With DD-PBE0 on HSE06 geometries, we obtain for Ca on Ga's site in wurtzite GaN (P63mc) (charge 0, spin 1/2, about Cs symmetry, nucleus: Ga with 4 N at 1.93 to 1.96 Å, 1.96 Å from the atom with the most spin, mean of 2 alike) (remark: the isotropic part lacks core polarization) an isotropic ⁶⁹Ga hyperfine coupling a of -92.4 MHz and an axial ⁶⁹Ga hyperfine coupling b (A∥ = a + 2b) of 1.78 MHz.